Simulation summary

AuAl2 (space group Fm-3m), free-standing 1.07 nm diameter [110] nanowire, 21 atoms per repeat, as Al14Au7, 300 K, current along the wire / RPBE on rescaled r²SCAN geometries (remark: not checked against measurements; partly reconstructed from the ideal cut) / conductance in the ballistic limit (Fermi energy shifted by -0.2 eV) 8.51 G₀ / conductance in the ballistic limit (Fermi energy shifted by -0.1 eV) 7.51 G₀ / conductance in the ballistic limit (Fermi energy shifted by +0.1 eV) 6.94 G₀ / conductance in the ballistic limit (Fermi energy shifted by +0.2 eV) 7.14 G₀
cubic TaC (space group Fm$\bar{3}$m), freestanding nanowire (growth direction [100], diameter 0.62 nm), periodic Ta$_6$C$_6$ cell of 12 atoms, current parallel to the wire, at 300 K / r2SCAN (remark: not checked against measurements) / conductance in the ballistic limit (Fermi energy shifted by -0.2 eV) 3.01 G₀ / conductance in the ballistic limit (Fermi energy shifted by -0.1 eV) 3.14 G₀ / conductance in the ballistic limit (Fermi energy shifted by +0.1 eV) 3.53 G₀ / conductance in the ballistic limit (Fermi energy shifted by +0.2 eV) 3.43 G₀
Ru2Si (space group Pnma), free-standing 0.87 nm diameter [100] nanowire, 24 atoms per repeat, as Ru16Si8, 300 K, current along the wire / PBEsol + non-self-consistent spin-orbit coupling on rescaled r²SCAN geometries (remark: not checked against measurements; partly reconstructed from the ideal cut) / conductance in the ballistic limit (Fermi energy shifted by -0.2 eV) 3.04 G₀ / conductance in the ballistic limit (Fermi energy shifted by -0.1 eV) 2.61 G₀ / conductance in the ballistic limit (Fermi energy shifted by +0.1 eV) 3.17 G₀ / conductance in the ballistic limit (Fermi energy shifted by +0.2 eV) 3.60 G₀
Pt2Al3 (space group P-3m1), free-standing 0.65 nm diameter [10-10] nanowire, 15 atoms per repeat, as Al9Pt6, 300 K, current along the wire / RPBE on rescaled r²SCAN geometries (remark: not checked against measurements; partly reconstructed from the ideal cut; very sensitive to the Fermi level) / conductance in the ballistic limit (Fermi energy shifted by -0.2 eV) 2.80 G₀ / conductance in the ballistic limit (Fermi energy shifted by -0.1 eV) 3.29 G₀ / conductance in the ballistic limit (Fermi energy shifted by +0.1 eV) 1.64 G₀ / conductance in the ballistic limit (Fermi energy shifted by +0.2 eV) 0.583 G₀
TaSi2 (space group P6222), free-standing 0.65 nm diameter [0001] nanowire, 15 atoms per repeat, as Ta5Si10, 300 K, current along the wire / PBEsol + non-self-consistent spin-orbit coupling on rescaled r²SCAN geometries (remark: not checked against measurements; partly reconstructed from the ideal cut) / conductance in the ballistic limit (Fermi energy shifted by -0.2 eV) 1.09 G₀ / conductance in the ballistic limit (Fermi energy shifted by -0.1 eV) 1.81 G₀ / conductance in the ballistic limit (Fermi energy shifted by +0.1 eV) 2.53 G₀ / conductance in the ballistic limit (Fermi energy shifted by +0.2 eV) 2.85 G₀
orthorhombic ZrSi$_2$ (space group Cmcm), freestanding nanowire (growth direction [100], diameter 0.93 nm), periodic Zr$_5$Si$_{10}$ cell of 15 atoms, current parallel to the wire, at 300 K / PBEsol on rescaled r²SCAN geometries (remark: not checked against measurements; partly reconstructed from the ideal cut; its moments gain little, and may vanish with more k-points) / Sharvin conductance 2.46 G₀ / ballistic conductance per unit area 0.284 ×10¹⁵ S/m² / ballistic G/A as a fraction of the bulk value 0.836 / σ/σ$_{bulk}$ in the constant relaxation time approximation with τ = τ$_{bulk}$ 0.438 / majority-spin fraction of the ballistic conductance 59 %
tetragonal Os$_2$Al$_3$ (space group I4/mmm), freestanding nanowire (growth direction [100], diameter 0.47 nm), periodic Al$_2$Os$_2$ cell of 4 atoms, current parallel to the wire, at 300 K / r2SCAN (remark: not checked against measurements; the relaxation wasn't fully converged; magnetic here, unlike the bulk, perhaps spuriously) / Sharvin conductance 3.30 G₀ / ballistic conductance per unit area 1.45 ×10¹⁵ S/m² / ballistic G/A as a fraction of the bulk value 2.72 / σ/σ$_{bulk}$ in the constant relaxation time approximation with τ = τ$_{bulk}$ 3.24 / majority-spin fraction of the ballistic conductance 39 %
HfN (space group Fm-3m), free-standing 0.62 nm diameter [100] nanowire, 12 atoms per repeat, as Hf6N6, 300 K, current along the wire / PBEsol on rescaled r²SCAN geometries (remark: not checked against measurements) / conductance in the ballistic limit (Fermi energy shifted by -0.2 eV) 4.13 G₀ / conductance in the ballistic limit (Fermi energy shifted by -0.1 eV) 4.89 G₀ / conductance in the ballistic limit (Fermi energy shifted by +0.1 eV) 5.32 G₀ / conductance in the ballistic limit (Fermi energy shifted by +0.2 eV) 5.94 G₀
tetragonal Ru$_2$Al$_3$ (space group I4/mmm), freestanding nanowire (growth direction [100], diameter 0.92 nm), periodic Al$_9$Ru$_6$ cell of 15 atoms, current parallel to the wire, at 300 K / PBEsol on rescaled r²SCAN geometries (remark: not checked against measurements) / conductance in the ballistic limit (Fermi energy shifted by -0.2 eV) 8.19 G₀ / conductance in the ballistic limit (Fermi energy shifted by -0.1 eV) 6.74 G₀ / conductance in the ballistic limit (Fermi energy shifted by +0.1 eV) 6.80 G₀ / conductance in the ballistic limit (Fermi energy shifted by +0.2 eV) 6.15 G₀
cubic Al$_2$Sc (space group Fd$\bar{3}$m), freestanding nanowire (growth direction [110], diameter 0.46 nm), periodic Al$_3$Sc$_2$ cell of 5 atoms, current parallel to the wire, at 300 K / PBEsol on rescaled r²SCAN geometries (remark: not checked against measurements) / conductance in the ballistic limit (Fermi energy shifted by -0.2 eV) 1.55 G₀ / conductance in the ballistic limit (Fermi energy shifted by -0.1 eV) 1.16 G₀ / conductance in the ballistic limit (Fermi energy shifted by +0.1 eV) 1.33 G₀ / conductance in the ballistic limit (Fermi energy shifted by +0.2 eV) 1.36 G₀
cubic Mo$_3$Al (space group Pm$\bar{3}$n), freestanding nanowire (growth direction [111], diameter 0.42 nm), periodic Al$_2$Mo$_6$ cell of 8 atoms, current parallel to the wire, at 300 K / r2SCAN (remark: not checked against measurements; partly reconstructed from the ideal cut; magnetic here, unlike the bulk, perhaps spuriously; another spin state competes; gapped, so only thermal carriers conduct and the value is very unsure) / Sharvin conductance 0.0803 G₀ / ballistic conductance per unit area 0.0440 ×10¹⁵ S/m² / ballistic G/A as a fraction of the bulk value 0.0859 / σ/σ$_{bulk}$ in the constant relaxation time approximation with τ = τ$_{bulk}$ 0.0407
tetragonal W$_2$N (space group I4$_1$/amd), freestanding nanowire (growth direction [001], diameter 0.59 nm), periodic W$_{12}$N$_6$ cell of 18 atoms, current parallel to the wire, at 300 K / PBEsol + non-self-consistent spin-orbit coupling on rescaled r²SCAN geometries (remark: not checked against measurements; functionals differ widely on its moments) / Sharvin conductance 1.05 G₀ / ballistic conductance per unit area 0.298 ×10¹⁵ S/m² / ballistic G/A as a fraction of the bulk value 0.421 / σ/σ$_{bulk}$ in the constant relaxation time approximation with τ = τ$_{bulk}$ 0.115
Al3Ir (space group P63/mmc), free-standing 0.92 nm diameter [10-10] nanowire, 32 atoms per repeat, as Al24Ir8, 300 K, current along the wire / RPBE on rescaled r²SCAN geometries (remark: not checked against measurements; partly reconstructed from the ideal cut) / Sharvin conductance 3.21 G₀ / ballistic conductance per unit area 0.367 ×10¹⁵ S/m² / ballistic G/A as a fraction of the bulk value 1.44 / σ/σ$_{bulk}$ in the constant relaxation time approximation with τ = τ$_{bulk}$ 0.683
trigonal Ta$_2$N (space group P$\bar{3}$m1), freestanding nanowire (growth direction [10$\bar{1}$0], diameter 0.82 nm), periodic Ta$_{14}$N$_7$ cell of 21 atoms, current parallel to the wire, at 300 K / r2SCAN (remark: not checked against measurements; magnetic here, unlike the bulk, perhaps spuriously; another spin state competes) / conductance in the ballistic limit (Fermi energy shifted by -0.2 eV) 1.94 G₀ / conductance in the ballistic limit (Fermi energy shifted by -0.1 eV) 1.81 G₀ / conductance in the ballistic limit (Fermi energy shifted by +0.1 eV) 1.12 G₀ / conductance in the ballistic limit (Fermi energy shifted by +0.2 eV) 1.85 G₀
orthorhombic TiSi$_2$ (space group Fddd), freestanding nanowire (growth direction [100], diameter 2.03 nm), a < b < c setting, 111 atoms per wire unit cell, composition Ti$_{37}$Si$_{74}$, T = 300 K, transport along the wire axis / PBEsol on rescaled r²SCAN geometries (remark: not checked against measurements) / conductance in the ballistic limit (Fermi energy shifted by -0.2 eV) 22.0 G₀ / conductance in the ballistic limit (Fermi energy shifted by -0.1 eV) 21.1 G₀ / conductance in the ballistic limit (Fermi energy shifted by +0.1 eV) 20.2 G₀ / conductance in the ballistic limit (Fermi energy shifted by +0.2 eV) 18.9 G₀
Al (space group Fm-3m), free-standing 2.41 nm diameter [111] nanowire, 199 atoms per repeat, 300 K, current along the wire / PBEsol on rescaled r²SCAN geometries (remark: not checked against measurements; the k-mesh may miscount a channel) / Sharvin conductance 32.1 G₀ / ballistic conductance per unit area 0.536 ×10¹⁵ S/m² / ballistic G/A as a fraction of the bulk value 0.363 / σ/σ$_{bulk}$ in the constant relaxation time approximation with τ = τ$_{bulk}$ 0.209
cubic ScAl (space group Pm$\bar{3}$m), freestanding nanowire (growth direction [100], diameter 0.76 nm), periodic Al$_4$Sc$_4$ cell of 8 atoms, current parallel to the wire, at 300 K / r2SCAN (remark: not checked against measurements; magnetic here, unlike the bulk, perhaps spuriously; a lower magnetic state may have been missed) / conductance in the ballistic limit (Fermi energy shifted by -0.2 eV) 2.70 G₀ / conductance in the ballistic limit (Fermi energy shifted by -0.1 eV) 1.27 G₀ / conductance in the ballistic limit (Fermi energy shifted by +0.1 eV) 3.08 G₀ / conductance in the ballistic limit (Fermi energy shifted by +0.2 eV) 3.20 G₀
hexagonal NbSi$_2$ (space group P6$_2$22), freestanding nanowire (growth direction [10$\bar{1}$0], diameter 0.97 nm), periodic Nb$_{14}$Si$_{28}$ cell of 42 atoms, current parallel to the wire, at 300 K / PBEsol on rescaled r²SCAN geometries (remark: not checked against measurements) / Sharvin conductance 2.50 G₀ / ballistic conductance per unit area 0.264 ×10¹⁵ S/m² / ballistic G/A as a fraction of the bulk value 0.758 / σ/σ$_{bulk}$ in the constant relaxation time approximation with τ = τ$_{bulk}$ 0.560
trigonal Ni$_2$Al$_3$ (space group P$\bar{3}$m1), freestanding nanowire (growth direction [0001], diameter 1.06 nm), periodic Al$_{19}$Ni$_{13}$ cell of 32 atoms, current parallel to the wire, at 300 K / r2SCAN (remark: not checked against measurements) / conductance in the ballistic limit (Fermi energy shifted by -0.2 eV) 7.37 G₀ / conductance in the ballistic limit (Fermi energy shifted by -0.1 eV) 6.98 G₀ / conductance in the ballistic limit (Fermi energy shifted by +0.1 eV) 7.94 G₀ / conductance in the ballistic limit (Fermi energy shifted by +0.2 eV) 6.62 G₀